First-principles data

Formula  System  Functional  Sb 5p character of the excess-electron orbital in the fragmented anion [%]  Cl 3p character of the excess-electron orbital in the fragmented anion [%]  rms radius of the added electron's orbital after fragmentation of the anion [Å]
gaseous SbCl3(OMe2)  name: trichloro(dimethyl ether)antimony  ωB97M-V//ωB97X-D3(BJ)  76  21  2.0